Computed values

- niobium gallium carbide MAX phase (P6_3/mmc), partner: Cu(111), face: (0 0 1): r2SCAN+rVV10 interfacial adhesion work W_adh with Cu(111) at the r²SCAN+rVV10 level 4.30 J/m²
- tetragonal SrLaN4 (P4/mmm), partner: Cu(111): r2SCAN+rVV10 interfacial adhesion work W_adh with Cu(111) at the r²SCAN+rVV10 level 1.27 J/m², wetting ratio with the copper (111) surface calculated using r2SCAN with the rVV10 van der Waals correction 0.34, interfacial energy γ with the copper (111) surface calculated using r2SCAN+rVV10 1.26 J/m²
- USc5C5 (C2/m): r2SCAN+rVV10 interfacial adhesion work W_adh with Cu(111) at the r²SCAN+rVV10 level 2.44 J/m², wetting ratio with the copper (111) surface calculated using r2SCAN with the rVV10 van der Waals correction 0.656
- triclinic Ni7PtSi8 (P-1): r2SCAN+rVV10 interfacial adhesion work W_adh with Cu(111) at the r²SCAN+rVV10 level 3.25 J/m², interfacial energy γ with the copper (111) surface calculated using r2SCAN+rVV10 0.76 J/m², wetting ratio with the copper (111) surface calculated using r2SCAN with the rVV10 van der Waals correction 0.872
- orthorhombic LaPtGe2 (Cmcm), partner: Cu(111), face: (1 1 0): r2SCAN+rVV10 interfacial adhesion work W_adh with Cu(111) at the r²SCAN+rVV10 level 1.95 J/m², wetting ratio with the copper (111) surface calculated using r2SCAN with the rVV10 van der Waals correction 0.52, interfacial energy γ with the copper (111) surface calculated using r2SCAN+rVV10 1.24 J/m²